Calculated properties

r2SCAN meta-GGA run on MgZrRh [Pnma, orthorhombic] finished: shortest Zr–Rh distance = 2.60 Å, shortest Mg–Rh distance = 2.65 Å
r²SCAN shifted to the HSE06 gap run on Ba₃SrF₈ [I4/mmm, tetragonal] finished: long-wavelength refractive index = 1.50, optical dielectric constant = 2.24, n at 589 nm = 1.50, long-wavelength birefringence = 0.000, optical anisotropy Δn (589 nm) = 0.000, Abbe number Vd = 94
r2SCAN meta-GGA run on Sc₃Cu₄Ge₂ [P6̄2m, hexagonal] finished: electronic density of states at the Fermi level N(EF) = 0.47 per eV per atom
r2SCAN meta-GGA run on Mn₃Co₃Ga₂ [Pmmm, orthorhombic] finished: Ga 4p orbital occupancy per atom = 2.8, Ga 4p-band center vs. EF (occupied states) = -3.93 eV
r2SCAN meta-GGA run on In [Cmcm] finished: average Bader volume per In atom = 26.7 Å3
r2SCAN meta-GGA run on Pu2AsO2 [P-3m1] finished: Pu 6d partial density of states at the Fermi level per eV per Pu atom = 0.079, Pu 5f partial density of states at the Fermi level per eV per Pu atom = 1.92, As 4s partial density of states at the Fermi level per eV per As atom = 0.009, As 4p partial density of states at the Fermi level per eV per As atom = 0.10, O 2p partial density of states at the Fermi level per eV per O atom = 0.034
r²SCAN+rVV10 run on RbLaHgSe3 [Cmcm] finished: calculated minimum direct band gap = 1.73 eV, calculated band gap in the presence of spin-orbit coupling = 1.60 eV
r²SCAN shifted to the HSE06 gap run on SrNb₂O₄ [Pbcm, orthorhombic] finished: long-wavelength refractive index = 2.71, optical dielectric constant = 7.33, n at 589 nm = 3.10, long-wavelength birefringence = 0.776, optical anisotropy Δn (589 nm) = 1.182, optical absorption edge at 1 μm⁻¹ (direct transitions only) = 2.45 eV
r2SCAN meta-GGA run on Cs₃Rb₃AlF₈ [R3̄m, rhombohedral] finished: Al 3p partial density of states at the Fermi level per eV per Al atom = 0.005, F 2p partial density of states at the Fermi level per eV per F atom = 0.003
r2SCAN meta-GGA run on AgSb [P1̄, triclinic] finished: small-sphere absorption in water over the 400–700 nm range = 13 μm²/μm³, small-sphere absorption in water over the 700–1350 nm range = 4.7 μm²/μm³
r2SCAN meta-GGA run on Ca2HfTaP4 [P2/m] finished: reflectance trough wavelength = 420 nm, R at the reflectance dip = 29 %
r2SCAN meta-GGA run on Y₂ScRu [Pnma, orthorhombic] finished: E_form = -0.32 eV atom⁻¹